Simulation summary

Q: What does LDA give for Al2Ga2P3Sb (space group P3m1, trigonal)?
A: The cell volume per atom is 21.7 A^3/atom.

Q: What does PBEsol give for Nb2Ba2O7 (space group C2/m, monoclinic)?
A: The static k value is 8.5.

Task: estimate the r2SCAN result for Al2ZrZn3Ir6 (space group Immm, orthorhombic) ((100) biaxial strain, ε = +1.5%).
Answer: lowest Γ-point phonon frequency excluding acoustic modes (imaginary reported as negative) 88.56 cm⁻¹

Task: estimate the r2SCAN+rVV10 result for Al3Ni4W2Ge3 (space group I4/mmm, tetragonal).
Answer: ΔEf -0.09 eV atom⁻¹

Task: estimate the HSE06 result for La2NiZn (space group Amm2) (+3% biaxial strain in the (001) plane, other dimensions held) (remark: without LO-TO splitting).
Answer: highest-frequency Γ mode without LO–TO splitting 161 cm⁻¹

Task: estimate the vdW-DF3-opt2 result for AuNa2Br (space group Fm-3m, cubic) (remark: without LO-TO splitting).
Answer: highest-frequency Γ mode without LO–TO splitting 143 cm⁻¹

Q: What does PBEsol give for PtCaP (space group P6_3/mmc, hexagonal)?
A: The compression modulus is 101 GPa.

Task: estimate the vdW-DF-C09 result for Ga3Ir2 (space group P-3m1, trigonal).
Answer: DOS near EF (about ±0.2 eV) 0.543 states/eV per atom

Experiment gives unstrained HfO2 (monoclinic, P21/c) a highest zone-centre phonon of 774 cm⁻¹ (highest Raman-active mode, Raman spectroscopy).
Task: estimate the r2SCAN result for t-HfO2 (applied [001]–[110] shear of +3.6%) (remark: without LO-TO splitting).
Answer: highest-frequency Γ mode without LO–TO splitting 677 cm⁻¹

Task: estimate the HSE06+D3(BJ) result for Lu2CCl2 (space group R-3m) (at 1.5 GPa).
Answer: computed direct band gap 1.809 eV

Q: What does HSE06 give for CrSBr (space group Pmmn, orthorhombic) (remark: doubtful: it includes the strain energy of another functional's geometry)?
A: The ΔEf is -1.10 eV atom⁻¹.

In the lab, RhTa (phase not stated) shows a band gap of 0 eV (a metal, no gap).
Q: What does LDA (VWN) give for RhTa (space group Pnma, orthorhombic)?
A: The computed band-gap energy is 0.00 eV.

Q: What does Stillinger-Weber (force field) give for Zn3CdSe2Te2 (space group R3m, rhombohedral) (uniaxial [11-20] strain of +1.5%)?
A: The lowest Γ-point phonon frequency excluding acoustic modes (imaginary reported as negative) is 44.13 cm⁻¹.

Task: estimate the MVS result for Sc2SrBaTe6 (space group Cm, monoclinic) (remark: doubtful).
Answer: effective mass of electrons 0.85 m0

Task: estimate the N12 result for ordered InAs0.75Sb0.25 (space group R3m, rhombohedral) ((0001) biaxial strain, ε = -1%).
Answer: cell volume per atom 29.3 A^3/atom

Task: estimate the PBEsol result for CaSnP2O8 (space group C2/m) (remark: without LO-TO splitting).
Answer: highest-frequency Γ mode without LO–TO splitting 1191 cm⁻¹